First-principles data

According to PET-OMAD-S (machine-learned potential), CuRh4Zr5 [P4/mmm] has a lowest q = 0 optical phonon frequency ν_opt (minus sign if imaginary) of 40.99 1/cm. At the r²SCAN level, Ti2NbPt3 [Imma] shows a ΔE_f of -0.9 eV atom⁻¹.